First-principles data

* CaGeN (space group P4/nmm): r2SCAN+rVV10, from the Fermi surface mean plasma energy ħω_p 5.59 eV